Computed values

Formula, Case, Method, Remark, "Mean cation Bader charge in cation layer 1 (counted from the surface, mean of both faces) [e]", "Mean cation Bader charge in cation layer 2 (counted from the surface, mean of both faces) [e]", "Mean cation Bader charge in cation layer 3 (counted from the surface, mean of both faces) [e]", "Mean cation Bader charge in cation layer 4 (counted from the surface, mean of both faces) [e]"
free-standing (110) slab of polar orthorhombic (Pca21) HfO2 with 8 cation layers, "peroxide-type oxygen adsorption on both sides, 1 O per side per 36 Å² cell, polar c-axis", r²SCAN+rVV10, not checked against measurements, 2.62, 2.65, 2.66, 2.66